Calculated properties

tetragonal Sr₄CaZn (#123) was studied in r2SCAN, where its K_0 equals 16 GPa.

Within EAM (force field), trigonal CoPdNi₂ (#156) is found to have a K_0 of 152 GPa.

Within PBEsol, trigonal BaSrPt₂Ga₂ (#164) is found to have a K_0 of 66 GPa.

Within PBEsol, Zr2AgAl (I4/mmm) is found to have a K_0 of 111 GPa.

Within PET-OMat-S (machine-learned potential), orthorhombic Zr₃MoV₂Si₃ (#38) is found to have a K_0 of 155 GPa.

Within r2SCAN, Sr3Ca3Sn10 (C2) is found to have a K_0 of 37 GPa.

orthorhombic HfZr₅Si₃ (#38) was studied in PBEsol, where its K_0 equals 136 GPa.

Within PBEsol, trigonal Ta₂Mo₂CN (#164) is found to have a K_0 of 277 GPa.